{"formula": "Ag2PbP2O7", "sg": "P-1", "xc": "r2SCAN", "zz component of the Pb electric-field-gradient tensor in its principal axis system [×10²¹ V/m²]": -13.8, "Pb-site field-gradient asymmetry parameter": 0.47}
{"formula": "Hf-Zr-Zn-Ga compound Hf3ZrZnGa11", "sg": "P4mm", "xc": "r2SCAN", "absorptive part of the interband relative permittivity at 0.5 eV": 30, "absorptive part of the interband relative permittivity at 0.75 eV": 25, "absorptive part of the interband relative permittivity at 1 eV": 28, "absorptive part of the interband relative permittivity at 1.25 eV": 31, "absorptive part of the interband relative permittivity at 1.5 eV": 30, "absorptive part of the interband relative permittivity at 2 eV": 36}